[DFT (r2SCAN)] Au3Cu3Sn2 [Amm2], -4.5% uniaxial strain along [010], other dimensions held: electronic density of states near the Fermi level (within about 0.2 eV) = 0.245 states/eV per atom, uniaxial stress (tension positive) = -6.161 GPa
[DFT (r2SCAN)] TiTaO4 [Cmmm, no. 65]: electronic density of states near the Fermi level (within about 0.2 eV) = 0.446 states/eV per atom, spin polarization near the Fermi level = 72.88 %, maximum spin magnetic moment on a single atom = 0.399 Bohr magnetons